Computed values

HISS gives LiK2BiBr6 (R3) a mean electron mass of 0.70 electron masses.